First-principles data

crystal & system & functional & remark & shortest bond from adsorbate N to surface Mo [Å] & shortest bond from adsorbate O to surface Mo [Å] & largest adsorption-induced change in N-N bond length [Å] & maximum change in N–O bond length upon adsorption [Å] \\
\hline
N2O/(2×1)-O/Mo(110) with half a monolayer of threefold-site O & coverage 0.89 per nm², intact & r2SCAN+rVV10 & at best metastable, as a reacted form is lower in r2SCAN+rVV10 & 2.05 & 2.15 & 0.206 & 0.133 \\